At the rVV10 level, C$_4$H$_{12}$Br$_2$CuN$_{20}$ [P4nc, #104] (at the lattice parameters of C$_4$H$_{12}$Cl$_2$CuN$_{20}$) shows a Voigt–Reuss–Hill shear modulus of 9.62 GPa, a VRH Young's modulus of 26.12 GPa, a c$_{11}$ of 43.60 GPa, a c$_{12}$ of 33.18 GPa, a c$_{13}$ of 20.16 GPa and a c$_{33}$ of 42.60 GPa.
According to SevenNet-l3i5 (machine-learned potential), YInPt2O7 [Imma] has a Voigt–Reuss–Hill shear modulus of 75.07 GPa, a VRH Young's modulus of 198.2 GPa, a Hill-averaged Poisson ratio of 0.320, a longitudinal sound speed in the polycrystalline material of 5.679 km s⁻¹, an aggregate shear-wave velocity V$_S$ of 2.921 km s⁻¹ and a Debye temperature derived from elastic moduli of 424.1 K.